Calculated properties

Calculations on a Ga atom (bonded to 4 O; 3.44 Å from the defect) at interstitial H (charge +1; as a hydroxyl; nearest metals Ga at 2.3 Å, In at 2.5 Å, In at 2.8 Å, In at 3.1 Å and Zn at 3.2 Å) in amorphous InGaZnO4 (cooled at 3 K/ps) with r2SCAN meta-GGA (remark: such values missed their lab check; a learned potential made the glass; the sign means little, as η is near 1) yield a quadrupole coupling C_Q of ⁷¹Ga of -21.9 MHz and a field-gradient asymmetry η of 0.94.